| compound | system | method | remark | result |
|---|---|---|---|---|
| the second transition state in the aqueous cleavage of the Si-H bond of SiH(OH)2-H by water | 3 further explicit waters, in pure water, associative path; at this point: Si-H breaks and H transfer | ωB97M-V/SMD//B3LYP-D4 | - | Wiberg bond index (WBI) for the Si-H bond to the departing group 0.40; IAO charge on the central Si atom 1.53 e; intrinsic atomic orbital (IAO) charge of the departing hydrogen -0.28 e |
| intermediate in the aqueous oxidation of the Si-H bond of SiH(SiH3)2-H (a cluster model of silicon) by H2O2 | 6 further explicit waters, etchant at 1 mol/L, multistep oxidation; at this point: adduct | ωB97M-V/SMD//B3LYP-D4 | - | Wiberg bond index (WBI) for the Si-H bond to the departing group 0.79; IAO charge on the central Si atom 0.33 e; intrinsic atomic orbital (IAO) charge of the departing hydrogen -0.25 e; new-bond Si–O Wiberg index 0.25 |
| intermediate in the aqueous cleavage of the Si-H bond of Si(SiH3)F2-H (a cluster model of silicon) by F⁻ with NH4⁺ | 3 further explicit waters, etchant at 1 mol/L, its parts already together, associative path; at this point: adduct | ωB97M-V/SMD//B3LYP-D4 | - | Wiberg bond index (WBI) for the Si-H bond to the departing group 0.80; IAO charge on the central Si atom 1.37 e; intrinsic atomic orbital (IAO) charge of the departing hydrogen -0.27 e; new-bond Si–O Wiberg index 0.26 |
| first transition state in the aqueous cleavage of the Si-H bond of Si(SiH3)2F-H (a cluster model of silicon) by water (helped by NH3) | 3 further explicit waters, etchant at 1 mol/L, associative path; at this point: Si-O forms and H transfer | ωB97M-V/SMD//B3LYP-D4 | - | Wiberg bond index (WBI) for the Si-H bond to the departing group 0.91; IAO charge on the central Si atom 0.74 e; intrinsic atomic orbital (IAO) charge of the departing hydrogen -0.17 e; Wiberg index for the partially formed Si-O bond 0.36 |
| first transition state in the aqueous oxidation of the Si-H bond of SiH(NH2)2-H (a cluster model of hydrogen-rich nitride or polysilazane) by HO2⁻ | 3 further explicit waters, etchant at 1 mol/L, multistep oxidation; at this point: Si-O forms and H transfer | ωB97M-V/SMD//B3LYP-D4 | - | Wiberg bond index (WBI) for the Si-H bond to the departing group 0.89; IAO charge on the central Si atom 1.24 e; intrinsic atomic orbital (IAO) charge of the departing hydrogen -0.21 e; Wiberg index for the partially formed Si-O bond 0.08 |
| first intermediate in the aqueous cleavage of the Si-H bond of Si(SiH3)F2-H (a cluster model of silicon) by OH⁻ with N(CH3)4⁺ | 3 further explicit waters, etchant at 1 mol/L, its parts already together, associative path; at this point: adduct | ωB97M-V/SMD//B3LYP-D4 | - | Wiberg bond index (WBI) for the Si-H bond to the departing group 0.85; IAO charge on the central Si atom 1.32 e; intrinsic atomic orbital (IAO) charge of the departing hydrogen -0.23 e; new-bond Si–O Wiberg index 0.67 |
| third transition state in the aqueous oxidation of the Si-H bond of Si(SiH3)2(OH)-H (a cluster model of silicon) by peracetic acid with HF | 3 further explicit waters, etchant at 1 mol/L, its parts already together, multistep oxidation; at this point: H-O forms, Si-H breaks, O-O breaks and 3 H transfers | ωB97M-V/SMD//B3LYP-D4 | - | Wiberg bond index (WBI) for the Si-H bond to the departing group 0.59; IAO charge on the central Si atom 0.79 e; intrinsic atomic orbital (IAO) charge of the departing hydrogen -0.16 e |
| transition state in the aqueous oxidation of the Si-H bond of SiH(GeH3)2-H (a cluster model of SiGe) by H2O2 with HCl | 3 further explicit waters, etchant at 1 mol/L, its parts already together, one-step oxidation; at this point: Si-O forms, H-O forms, Si-H breaks, O-O breaks and H transfer | ωB97M-V/SMD//B3LYP-D4 | probably too high, as this functional overestimates saddles with a long O-O bond | Wiberg bond index (WBI) for the Si-H bond to the departing group 0.67; IAO charge on the central Si atom 0.33 e; intrinsic atomic orbital (IAO) charge of the departing hydrogen -0.03 e; Wiberg index for the partially formed Si-O bond 0.11 |
| the intermediate in the aqueous oxidation of the Si-H bond of Si-H on the dimer of a nine-atom cage cut from Si(100) and capped with H (a cluster model of silicon) by H2O2 with NH3 | 3 further explicit waters, etchant at 1 mol/L, its parts already together, multistep oxidation; at this point: adduct | ωB97M-V/SMD//B3LYP-D4 | - | Wiberg bond index (WBI) for the Si-H bond to the departing group 0.89; IAO charge on the central Si atom 0.36 e; intrinsic atomic orbital (IAO) charge of the departing hydrogen -0.14 e; new-bond Si–O Wiberg index 0.33 |
| third transition state in the aqueous oxidation of the Si-H bond of SiF3-H by H2O2 with F⁻ | 3 further explicit waters, etchant at 1 mol/L, its parts already together, multistep oxidation; at this point: Si-O breaks | ωB97M-V/SMD//B3LYP-D4 | - | Wiberg bond index (WBI) for the Si-H bond to the departing group 0.79; IAO charge on the central Si atom 1.76 e; intrinsic atomic orbital (IAO) charge of the departing hydrogen -0.25 e |